Within LAK on r2SCAN geometries, a Zn atom (bonded to 4 O; 3.61 Å from the defect) at an O vacancy holding one H (charge -1; as H on metal; the missing O was bonded to 2 Ga and 1 Zn; nearest metals Ga at 1.6 Å, Zn at 1.6 Å, Ga at 1.9 Å, Zn at 3.6 Å and Ga at 3.8 Å) in amorphous form of InGaZnO4 (remark: such values missed their lab check; a learned potential made the glass; metals trap two of the electrons, and in HSE06 such forms are almost never as stable as charge +1; includes a lasting rearrangement of the glass) is found to have a zinc-67 quadrupolar coupling C_Q of 17.5 MHz.